{"compound": "As1 Pd1 Te4", "space_group": "P2/m, #10", "method": "r²SCAN+rVV10", "real part of the dielectric function at 633 nm": -1.3, "Im(ε) at 633 nm": 25}
{"compound": "LaZrIn6", "space_group": "P4/mmm", "method": "r²SCAN", "real part of the dielectric function at 633 nm": -8.3, "Im(ε) at 633 nm": 28}
{"compound": "B6 Ce1 Cr2", "space_group": "Immm, #71", "method": "r²SCAN", "real part of the dielectric function at 633 nm": 0.47, "Im(ε) at 633 nm": 19}
{"compound": "Ti2RhPd", "space_group": "P4/mmm", "method": "r²SCAN", "real part of the dielectric function at 633 nm": -3.7, "Im(ε) at 633 nm": 18}
{"compound": "Ba3 Si4", "space_group": "Immm, #71", "method": "r²SCAN", "real part of the dielectric function at 633 nm": 6.1, "Im(ε) at 633 nm": 6.8}
{"compound": "Y12Ni5Sn", "space_group": "Immm", "method": "r²SCAN", "real part of the dielectric function at 633 nm": 0.15, "Im(ε) at 633 nm": 17}
{"compound": "Al1 C1 Co2 Sc1", "space_group": "Cmcm, #63", "method": "r²SCAN", "real part of the dielectric function at 633 nm": 1.6, "Im(ε) at 633 nm": 17}
{"compound": "C1 Ga1 Sc1 Zr2", "space_group": "P4/mmm, #123", "method": "r²SCAN", "real part of the dielectric function at 633 nm": 20, "Im(ε) at 633 nm": 18}